r2SCAN+U run on trigonal CsNi2CoO6 (P-31m, No. 162), (0001) surface plane, NM calculation finished: ionization potential (IP) = 3.36 eV
r2SCAN+rVV10 run on Si3As4 (I-42m), (001) surface finished: ionization potential (IP) = 5.15 eV
r2SCAN run on orthorhombic GeClF (Pnma, No. 62), (1 0 1) surface plane finished: ionization potential (IP) = 6.91 eV
r2SCAN+rVV10 run on Bi5O5ICl4 (P4/ncc), (001) surface finished: ionization potential (IP) = 7.38 eV
r2SCAN run on orthorhombic RuS2 (Pbca, No. 61), (0 1 0) surface plane finished: ionization potential (IP) = 5.11 eV
r2SCAN run on triclinic Rb2Si4O9 (P-1, No. 2), (0 0 1) surface plane finished: ionization potential (IP) = 5.74 eV
r2SCAN+rVV10 run on monoclinic P2S3 (P21, No. 4), (0 0 1) surface plane finished: ionization potential (IP) = 6.01 eV
r2SCAN+U run on orthorhombic Cs2NiO4 (Pnma, No. 62), (1 0 1) surface plane, NM calculation finished: ionization potential (IP) = 4.65 eV
r2SCAN+rVV10 run on hexagonal WSe2 (P63/mmc, No. 194), (0001) surface plane finished: ionization potential (IP) = 5.22 eV [experiment: ionisation energy = 5.3 eV ((0001) face, photoemission)]
r2SCAN run on monoclinic ScNbO4 (P21, No. 4), (1 0 -1) surface plane finished: ionization potential (IP) = 7.85 eV
r2SCAN run on rhombohedral ordered Ga0.2Al0.8As (R3m, No. 160), (11-20) surface plane finished: ionization potential (IP) = 5.52 eV
r2SCAN run on orthorhombic Ti3SnO8 (Immm, No. 71), (0 1 0) surface plane finished: ionization potential (IP) = 8.00 eV
r2SCAN run on BeAl2Se4 (Fd-3m), (111) surface finished: ionization potential (IP) = 5.48 eV
r2SCAN run on Y2InGa3O9 (P63cm), (11-20) surface finished: ionization potential (IP) = 6.20 eV
r2SCAN+rVV10 run on SnAs2Te4 (R-3m), (0001) surface finished: ionization potential (IP) = 4.84 eV
r2SCAN run on cubic Rb2Pd (Fm-3m, No. 225), (1 1 1) surface plane finished: ionization potential (IP) = 2.33 eV